| Crystal | Space group | System | Theory | Result |
|---|---|---|---|---|
| Ca3N2 | P-3m1 | +2.4% biaxial strain in the (10-10) plane | r2SCAN+D3(BJ)-ATM | energy relative to the unstrained structure 3.610 meV/atom; mean in-plane stress (negative in compression) 1.454 GPa |
| B20 RuGe | P2_13 | -2% uniaxial strain along [001] | SOGGA | energy relative to the unstrained structure 3.381 meV/atom; stress along the uniaxial loading direction (positive for tension) -3.918 GPa |
| B-type Sc2O3 | C2/m | -1.5% uniaxial strain along [001] | DFT (PBEsol) | energy relative to the unstrained structure 2.384 meV/atom; stress along the uniaxial loading direction (positive for tension) -4.663 GPa |
| Ag3PS4 | P-43m | +1.5% biaxial strain in the (111) plane | PET-MAD-S 1.6 (machine-learned potential) | energy relative to the unstrained structure 2.190 meV/atom; mean in-plane stress (negative in compression) 1.083 GPa |
| Tl2HSeBr | P21/m | +1.2% biaxial strain in the (001) plane | r2SCAN+rVV10 | energy relative to the unstrained structure 0.532 meV/atom; mean in-plane stress (negative in compression) 0.264 GPa |
| Ta2WO8 | Cm | +2.25% biaxial strain in the (001) plane | r2SCAN meta-GGA | energy relative to the unstrained structure 22.65 meV/atom; mean in-plane stress (negative in compression) 11.47 GPa |
| Al3AsSb2 | I-4m2 | -3.6% biaxial strain in the (001) plane, other dimensions held | DFT (PBEsol) | energy relative to the unstrained structure 31.59 meV/atom; mean in-plane stress (negative in compression) -5.613 GPa |
| Ag2O3 | Fdd2 | +3% uniaxial strain along [001], other dimensions held | AM05 | energy relative to the unstrained structure 1.696 meV/atom; stress along the uniaxial loading direction (positive for tension) 1.829 GPa |